Computed values

Within r2SCAN+D3(BJ), C10H34N4Rb2O22P4 [P-1, triclinic] (remark: doubtful) is found to have a volume of 9 Å³/atom. Within GGA-PBEsol, Sr2PdAuIn4 [Amm2] is found to have a formation energy of -0.6 eV/atom. Within RPA@r2SCAN, ZrMo3 [Fm-3m, cubic] is found to have a formation energy of 0.0 eV/atom. Within SCC-DFTB+LJ (tight binding), C4H10 [P21/c] (at 1 GPa) (remark: doubtful) is found to have a mean electron effective mass of 1.11 m_e. Zr2SeS [Ama2] was studied in TM (remark: doubtful: it includes the strain energy of another functional's geometry), where its formation energy equals -1.5 eV/atom. Within rVV10, C5FeO5 [C2/c, monoclinic] (remark: doubtful) is found to have a hole mass (harmonic mean over directions) of 5.859 m_e. Cu5Rh7 [P3m1, trigonal] was studied in BLYP, where its density of states within about 0.4 eV of the Fermi level equals 1.188 states/eV per atom. Hf2SnSe3Te3 [P3m1, trigonal] was studied in r2SCAN+rVV10 (remark: doubtful: the average over energy may be far from the value at the Fermi level itself, and can even change the other way), where its density of states within about 0.2 eV of the Fermi level equals 0.173 states/eV per atom.